Calculated properties

OFR2 gives cubic Co₃Ga [Pm-3m] a net spin moment of 1.03 μ_B/atom.